Calculated properties

## ScZnAlSn (space group Pmmm)
DFT (r2SCAN) results
shear modulus: 46.5 GPa
Young's modulus: 117 GPa
Poisson ratio: 0.26
density: 5.72 g/cm³
hydrostatic bulk modulus: 80.0 GPa
universal anisotropy index: 0.05

## Sc₈CoCu₂ (space group C2/m)
DFT (r2SCAN) results
magnetisation: 0.042 T
spin polarisation at Fermi level: 56 %

## Hg₃BeTe₄ (space group I4̄2m)
r2SCAN+rVV10 results
formation energy: -0.22 eV/atom

## CuCoRhF₆ (space group Pc)
r2SCAN+U results
mean Bader charge (Cu): 1.21 e
mean Bader charge (Co): 1.56 e
mean Bader charge (Rh): 1.45 e
mean Bader charge (F): -0.71 e

## Ti4Co4Ge7 (space group I4/mmm)
DFT (r2SCAN) results
formation energy: -0.44 eV/atom

## Rb₃K₂ReO₆ (space group C2/m)
DFT (r2SCAN) results
mean Bader charge (Rb): 0.84 e
mean Bader charge (K): 0.84 e
mean Bader charge (Re): 3.07 e
mean Bader charge (O): -1.21 e

## HfV₃B₄ (space group Pmm2)
DFT (r2SCAN) results
field gradient Vzz (Hf): -1.00 ×10²¹ V/m²
field gradient's asymmetry (Hf): 0.39
quadrupole coupling size (Hf): 81.6 MHz
highest NQR line (Hf): 17.2 MHz

## C₁₃H₁₅NO₃ (space group Cc)
r2SCAN+rVV10 results
field gradient Vzz (N): -5.58 ×10²¹ V/m²
field gradient's asymmetry (N): 0.25
quadrupole coupling size (N): 2.76 MHz
highest NQR line (N): 2.24 MHz

## BaPdRhO₆ (space group P312)
DFT (r2SCAN) results
largest spin moment within a sphere: 1.06 μB

## Cm2Tl3Pb3 (space group Pmmm)
DFT (r2SCAN) results
electrons per atom (filled shells, Cm 6d): 2.2
band centre from the Fermi level (filled shells, Cm 6d): -2.62 eV
electrons per atom (filled shells, Cm 5f): 7.1
band centre from the Fermi level (filled shells, Cm 5f): -4.12 eV
electrons per atom (filled shells, Tl 6s): 1.4
band centre from the Fermi level (filled shells, Tl 6s): -6.13 eV

## ZrIr₄Zn₂Ga (space group P4/mmm)
DFT (r2SCAN) results
mean interband ε2 from 800 to 2500 nm: 17

## BaErAgSe₃ (space group Cmcm)
r2SCAN+rVV10 results
bulk over shear modulus: 1.86
longitudinal sound speed: 3.62 km/s
transverse sound speed: 2.03 km/s
mean sound speed: 2.26 km/s
Debye temperature: 226 K
minimum lattice thermal conductivity: 0.48 W/(m K)